DFT results

When Si$_{7}$C (C2/m, no. 12) (+2.25% biaxial strain in the (001) plane, other dimensions held) is calculated with GFN1-xTB (tight binding), the N(E) within ~0.4 eV of E$_{F}$ is 0.116 states/eV per atom. When ScB$_{7}$P$_{8}$ (Pmm2, no. 25) is calculated with rev-vdW-DF2, the N(E) within ~0.4 eV of E$_{F}$ is 0.193 states/eV per atom. We ran DFT-LDA on Ti$_{5}$VO$_{10}$ (Amm2, no. 38) and found that its N(E) within ~0.4 eV of E$_{F}$ is 0.678 states/eV per atom, its spin polarisation in the vicinity of the Fermi level is 5.06 % and its largest local magnetic moment (spin contribution) is 1.758 μB. We ran DFT (PBEsol) on SrMnSO2 (P4/mmm) and found that its N(E) within ~0.4 eV of E$_{F}$ is 0.321 states/eV per atom and its largest local magnetic moment (spin contribution) is 2.210 μB. We ran DFT (PBEsol) on ZrMo$_{3}$Fe$_{3}$Si$_{6}$ (Cmm2, no. 35) (at 20 GPa) (remark: not the ground state) and found that its N(E) within ~0.4 eV of E$_{F}$ is 0.673 states/eV per atom, its spin polarisation in the vicinity of the Fermi level is -6.19 % and its largest local magnetic moment (spin contribution) is 1.747 μB. When pyrite-type palladium diselenide (-1.6% uniaxial strain along [110]) is calculated with DFT (PBE), the N(E) within ~0.4 eV of E$_{F}$ is 0.579 states/eV per atom. When TiVMo$_{2}$N$_{4}$ (P$\bar{6}$m2, no. 187) is calculated with DFT (PBE), the N(E) within ~0.4 eV of E$_{F}$ is 0.367 states/eV per atom. We ran r2SCAN meta-GGA on PdCo (R-3m) (remark: not the ground state) and found that its N(E) within ~0.4 eV of E$_{F}$ is 1.240 states/eV per atom and its largest local magnetic moment (spin contribution) is 2.140 μB. In experiments on PdCo (phase not stated), the ordered moment is 1.97 μB (for Co, neutron diffraction).